Calculated properties

Compound & System & Theory & Remark & Segregation energy from the same sort of site in bulk NiSi (negative if bound) (most stable site) [eV] \\
\hline
fluorine occupying interstitial sites at the (101) twin boundary of MnP-structured NiSi & 0.99 solute atoms per nm² & RPBE & not checked against measurements; a lower structure may exist & -1.81 \\